DFT results

With HSE06+rVV10 on r²SCAN+rVV10 geometries, we obtain for single Ni atom on unsupported 1H-phase WSe₂ monolayer with a pore left by removing one W and its full shell of six Se (where it lands, in a periodic sheet of 74 atoms) an E_HOMO − E_vac (atom side) of -5.55 eV and a LUMO energy relative to the vacuum level on the atom's side of -4.90 eV. Calculations on Li adatom on freestanding 1H-MoS₂ (monolayer) with one Mo atom substituted by Nb (where it lands, in a periodic sheet of 81 atoms) with r²SCAN+rVV10 yield an E_HOMO − E_vac (atom side) of -5.68 eV and a LUMO energy relative to the vacuum level on the atom's side of -3.91 eV. With HSE06+rVV10 on r²SCAN+rVV10 geometries, we obtain for one Cs atom on a free-standing h-BN sheet, one layer thick, with a 21.8° grain boundary built from 5-7 dislocation cores with B-B bonds (where it lands from above, in a periodic sheet of 96 atoms) (remark: the cell has a second, opposite boundary) an E_HOMO − E_vac (atom side) of -2.00 eV and a LUMO energy relative to the vacuum level on the atom's side of -1.30 eV. Calculations on isolated Hf atom on a suspended pristine 1T-HfS₂ monolayer (where it lands, in a periodic sheet of 48 atoms) with r²SCAN+rVV10 yield an E_HOMO − E_vac (atom side) of -4.87 eV and a LUMO energy relative to the vacuum level on the atom's side of -4.60 eV. Calculations on single Ru atom on freestanding monolayer 1H-WSe₂ with an O_Se substitutional defect in the upper face (where it lands from above, in a periodic sheet of 81 atoms) with HSE06+rVV10 on r²SCAN+rVV10 geometries yield an E_HOMO − E_vac (atom side) of -5.01 eV and a LUMO energy relative to the vacuum level on the atom's side of -3.47 eV. Calculations on one Ga atom on free-standing pristine hexagonal bilayer SiO2 (where it lands, in a periodic sheet of 84 atoms) with r²SCAN+rVV10 yield an E_HOMO − E_vac (atom side) of -3.27 eV and a LUMO energy relative to the vacuum level on the atom's side of -2.44 eV. Calculations on one Pb atom on defect-free freestanding single-layer GaSe (where it lands, in a periodic sheet of 64 atoms) with HSE06+rVV10 on r²SCAN+rVV10 geometries yield an E_HOMO − E_vac (atom side) of -4.33 eV and a LUMO energy relative to the vacuum level on the atom's side of -3.46 eV. With r²SCAN+rVV10, we obtain for one Cr atom on a free-standing 1H-MoSe₂ sheet with a MoSe3 vacancy complex cut from the top side, three Se neighbours of the missing Mo being absent (where it lands from above, in a periodic sheet of 77 atoms) an E_HOMO − E_vac (atom side) of -5.42 eV and a LUMO energy relative to the vacuum level on the atom's side of -4.95 eV. Calculations on one Ti atom on free-standing monolayer 1H-MoS2 with O in place of one S of the upper face (where it lands from above, in a periodic sheet of 81 atoms) with HSE06+rVV10 on r²SCAN+rVV10 geometries yield an E_HOMO − E_vac (atom side) of -4.67 eV and a LUMO energy relative to the vacuum level on the atom's side of -3.92 eV. Calculations on single Ru atom on freestanding monolayer 1H-MoSe₂ with an O_Se substitutional defect in the upper face (where it lands from above, in a periodic sheet of 81 atoms) with HSE06+rVV10 on r²SCAN+rVV10 geometries yield an E_HOMO − E_vac (atom side) of -5.24 eV and a LUMO energy relative to the vacuum level on the atom's side of -3.80 eV. With r²SCAN+rVV10, we obtain for one Zn atom on a free-standing 1H-MoS₂ sheet with a MoS3 vacancy complex cut from the top side, three S neighbours of the missing Mo being absent (where it lands from above, in a periodic sheet of 77 atoms) an E_HOMO − E_vac (atom side) of -5.83 eV and a LUMO energy relative to the vacuum level on the atom's side of -5.25 eV. Calculations on one Ru atom on free-standing monolayer 1H-WS2 with two neighbouring empty S columns (where it lands, in a periodic sheet of 77 atoms) with HSE06+rVV10 on r²SCAN+rVV10 geometries yield an E_HOMO − E_vac (atom side) of -5.60 eV and a LUMO energy relative to the vacuum level on the atom's side of -4.52 eV.